Calculated properties

| Formula | Case | Method | Remark | Result |
|---|---|---|---|---|
| cubic BN (F-43m) with Si on 6.25% of the N sites (5.3×10²¹ cm⁻³) | periodic array of neutral dopants, at the undoped r2SCAN lattice, site symmetry -43m | r²SCAN | not checked against measurements; another form is close in energy, and other methods may prefer it | average first-shell distance around silicon 1.804 Å; deviation of the silicon position from the ideal site 0.00 Å; supercell magnetic moment per dopant atom 1 μB; mean bond distance between the atom to be replaced and its first neighbours in the perfect host crystal 1.563 Å; average linear lattice expansion if the cell were free to relax 2.189 %; linear lattice strain per unit dopant concentration 4.12 Å^3 |
| GaAlAs2 (P-4m2) with Si on 6.25% of the Ga sites (6.8×10²⁰ cm⁻³) | ordered alloy, periodic array of neutral dopants, at the undoped r2SCAN lattice, site symmetry -42m | r²SCAN | not checked against measurements | average first-shell distance around silicon 2.406 Å; deviation of the silicon position from the ideal site 0.00 Å; mean bond distance between the atom to be replaced and its first neighbours in the perfect host crystal 2.460 Å |
| crystalline GaAlAs₂ (P-4m2) with 6.8×10²⁰ cm⁻³ of Si impurities at 3.12% As-site occupancy | ordered alloy, periodic array of neutral dopants, at the undoped r2SCAN lattice, site symmetry mm2 | r²SCAN | not checked against measurements | average first-shell distance around silicon 2.403 Å; shortest bond length around Si 2.384 Å; d_max(Si–NN) 2.422 Å; deviation of the silicon position from the ideal site 0.00 Å; mean bond distance between the atom to be replaced and its first neighbours in the perfect host crystal 2.457 Å |